Calculated properties

According to vdW-DF3-opt2, CaZn3Se3Te (R3m) has a heat of formation of -0.8 eV per atom. According to BEEF-vdW, ordered InAsS0.5Te2.5 (R3m) has a volume per atom of 30 Å³/atom. At the PBEsol level, silver cadmium bismuth oxide (Ag3Cd2BiO6) (C2/m) (-1% biaxial strain in the (010) plane) shows a volume per atom of 15 Å³/atom. At the HSE06 level, zinc cadmium selenide (Zn2CdSe3) (I212121) shows a mean bond length at the Cd site for 4-fold coordination of 2.659 Å.